First-principles data

TaPt₆Pb (space group Amm2), +1% biaxial strain in (100), no Poisson relaxation / HSE12 / density of states within about 0.4 eV of the Fermi level: 0.327 states/eV per atom
Mn4Pd8MgInBi2 (space group C2/m) / PBEsol / density of states within about 0.4 eV of the Fermi level: 0.452 states/eV per atom / spin polarisation near the Fermi level: -19.39 % / largest spin moment on one atom: 4.031 μB
Hf₉Ni₁₁ (space group I4/m) / r2SCAN+SOC / density of states within about 0.4 eV of the Fermi level: 0.602 states/eV per atom
TaSn3S7Te (space group P3m1) / TM / density of states within about 0.4 eV of the Fermi level: 0.336 states/eV per atom
Zr₄HfTaMo₂C₈ (space group C2/m), -1% (001) biaxial strain / r2SCAN / density of states within about 0.4 eV of the Fermi level: 0.319 states/eV per atom / energy relative to the unstrained cell: 4.369 meV/atom / mean in-plane stress, positive in tension: -5.851 GPa
TiIrSi (space group Pnma), under an applied pressure of 15 GPa / rSCAN / density of states within about 0.4 eV of the Fermi level: 0.569 states/eV per atom
Sc₂AuIn₈ (space group P4/mmm) / SG4 / density of states within about 0.4 eV of the Fermi level: 0.433 states/eV per atom
TiZrN₂ (space group C2/m), using the HfZrN₂ cell parameters / LDA / density of states within about 0.4 eV of the Fermi level: 0.417 states/eV per atom